Computed values

## Al$_4$In$_2$N$_5$As [P3m1, no. 156]
r2SCAN+SOC results
theoretical occupied-unoccupied gap: 0.000 eV

## K2Pb2O3 [I213], neutral K vacancy, 28-atom cell, from the pure elements
LDA results
remark: doubtful: it includes the strain energy of another functional's geometry
formation energy E$_f$: 3.4 eV

## (10-11)-oriented Ni$_4$Co surface [R-3m, no. 166], 8.5 Å thick
MEAM (force field) results
surface energy σ: 2.0 J/m2

## In$_3$MoZr$_4$ [P4/mmm, no. 123], neutral molybdenum self-interstitial, supercell of 32 atoms
r2SCAN results
maximum host-atom displacement: 0.510 Å

## (1 1 0)-oriented VWO$_4$ surface [I4$_1$md, no. 109], 9.4 Å thick
r2SCAN results
mean density of states in a window of roughly ±0.2 eV centred on E$_F$: 0.286 states/eV per atom

## MoZr$_2$Hf$_2$C$_5$ [R3m, no. 160], neutral molybdenum antisite on the zirconium site (site 2 of 2), supercell of 30 atoms
PBEsol+DMFT results
largest persistent d-electron local moment in the paramagnet: 0.189 Bohr magnetons
largest instantaneous d-electron local moment: 1.751 Bohr magnetons

## CdPb$_4$S$_2$Se$_3$ [Cm, no. 8]
PET-OMat-S (machine-learned potential) results
V/N: 27 A^3/atom

## CoSi31 [P1], far pair
HSE06 results
remark: doubtful
theoretical widest gap in the density of states around E$_F$: 0.365 eV
theoretical occupied-unoccupied gap: 0.365 eV

## V$_2$SeS$_3$N$_6$Cl$_4$ [P1, no. 1]
HSE06+D3 results
theoretical bandgap energy: 1.7 eV

## NbTeBr$_3$ [P2/c, no. 13], neutral copper interstitial defect, supercell size: 40 atoms, reference: pure elements
BEEF-vdW results
remark: doubtful: it includes the strain energy of another functional's geometry
formation energy E$_f$: 0.9 eV

## Sc$_5$YS$_6$ [C2/m, no. 12]
HSE06 results
remark: doubtful: it includes the strain energy of another functional's geometry
E$_f$: -2.0 eV atom⁻¹

## SnPb$_4$S$_3$Se$_2$ [Imm2, no. 44]
SevenNet-l3i5 (machine-learned potential) results
minimum optical phonon frequency ω$_{min}$ at the Γ point (imaginary modes negative): -113.1 1/cm